Task: estimate the r2SCAN result for Nd3Pd6Sb5 (space group Pmmn).
Answer: average Bader charge of Nd 1.60 e, average Bader charge of Pd -0.61 e and average Bader charge of Sb -0.23 e

Task: estimate the r2SCAN result for Ba4Hg3Tl (space group I4/mmm).
Answer: Re(ε) at 633 nm -9.1 and dielectric loss factor ε″ at 633 nm wavelength 12